DFT results

HSE06+D3 predicts that SNF3 in Pnma (pressurized to 2 GPa) has a calculated band gap of 6.39 eV.
PBEsol gives Sc4SnC2Se in P-6m2 an average DOS within approximately ±0.2 eV of the Fermi level of 0.256 states/eV per atom.